Calculated properties

## HfTaCAs in P$\bar{3}$m1, trigonal
r²SCAN results
Bader volume averaged over Hf sites: 12.5 Å^3
Bader volume averaged over Ta sites: 12.5 Å^3
Bader volume averaged over C sites: 13.2 Å^3
Bader volume averaged over As sites: 21.4 Å^3

## BiCu$_7$O$_{12}$ in Im$\bar{3}$, cubic
r²SCAN results
calculated minimum direct band gap: 0.60 eV
calculated SOC-corrected band gap: 0.42 eV

## SrCa$_2$Cu$_6$ in P6/mmm, hexagonal
r²SCAN results
smallest copper–copper separation d$_{min}$: 2.38 Å
distance between the nearest calcium and copper atoms: 3.13 Å
distance between the nearest strontium and copper atoms: 3.15 Å

## TaNb2Sb in P42/mmc
r²SCAN results
V$_{zz}$(Ta): -7.07 ×10²¹ V/m²
Ta quadrupolar asymmetry parameter η$_Q$: 0.00
abs(C$_Q$) for Ta: 542 MHz
highest NQR transition frequency for Ta: 116 MHz
V$_{zz}$(Nb): 1.18 ×10²¹ V/m²
Nb quadrupolar asymmetry parameter η$_Q$: 0.44

## ScCu3 in Pmmn
r²SCAN results
interband ε$_2$ at 0.5 eV: 76
interband ε$_2$ at 0.75 eV: 37
interband ε$_2$ at 1 eV: 26
interband ε$_2$ at 1.25 eV: 19
interband ε$_2$ at 1.5 eV: 15
interband ε$_2$ at 2 eV: 13

## Rb$_2$CaSn$_2$S$_4$ in C2/m, monoclinic
r2SCAN+rVV10 results
m$_e$*[010]: 0.19 m₀
effective electron mass at 6° to the ab-plane normal: 0.89 m₀
effective mass m$_n$* for electrons 6° away from the a axis: 1.8 m₀

## La6FeAl2 in P-62m
r²SCAN results
number of 3p electrons per aluminum atom in filled states: 2.2
barycentre of the filled part of the Al 3p band referenced to the Fermi energy: -1.00 eV

## Zr5Sb3As in P63/mcm
r²SCAN results
D(E$_F$) with spin-orbit interaction: 0.64 per eV per atom

## K$_3$Cu$_2$HP$_4$O$_{14}$ in P$\bar{1}$, triclinic
r²SCAN results
B$_0$: 44 GPa

## Hf$_3$Zr$_3$In$_2$ in Pmmm, orthorhombic
r²SCAN results
11 component of the elastic stiffness tensor in Voigt notation: 157 GPa
12 component of the elastic stiffness tensor in Voigt notation: 76.6 GPa
13 component of the elastic stiffness tensor in Voigt notation: 80.6 GPa
22 component of the elastic stiffness tensor in Voigt notation: 157 GPa
23 component of the elastic stiffness tensor in Voigt notation: 78.7 GPa
33 component of the elastic stiffness tensor in Voigt notation: 156 GPa

## Mg2InN in P63/mmc
r²SCAN results
colour parameter L*: 85
CIE 1976 a* coordinate: 0.00
b* coordinate in CIELAB colour space: 8
C*: 8

## YZnAsO in R$\bar{3}$m, rhombohedral
r²SCAN results
ratio of bulk modulus to shear modulus: 1.81
longitudinal elastic wave velocity (v$_l$): 5.40 km s⁻¹
transverse speed of sound: 3.05 km s⁻¹
average elastic wave velocity v$_m$: 3.39 km s⁻¹
Debye temperature (Θ$_D$): 390 K
minimum lattice thermal conductivity: 0.95 W/(m·K)

## Rb$_3$NaPa$_3$Se$_8$ in R$\bar{3}$m, rhombohedral
r2SCAN+rVV10 results
barycentre of the filled part of the Se 4p band referenced to the valence band edge E$_v$: -2.93 eV

## Rb$_6$H$_5$I in C2/m, monoclinic
r2SCAN+rVV10 results
valence-band separation E$_{v1}$ − E$_{v2}$: 0.00 eV

## ScGa$_3$ in P6$_3$/mmc, hexagonal
r²SCAN results
ħω_p (intraband, unscreened): 4.81 eV
smallest principal Drude plasma energy ħω_p: 4.27 eV
lowest plasmon energy ħω_pl: 14.52 eV
solar absorptance α$_s$ (opaque): 34 %
daylight transmittance of a 10 nm film: 10 %
hyperbolic bandwidth: 0.00 eV

## CaCuAs$_2$O$_7$ in P2$_1$/c, monoclinic
r²SCAN results
shear elastic modulus: 40.4 GPa
modulus of elasticity: 104 GPa
Poisson ratio: 0.29
mass density: 4.30 g cm⁻³
bulk modulus: 80.5 GPa
universal elastic anisotropy index: 0.75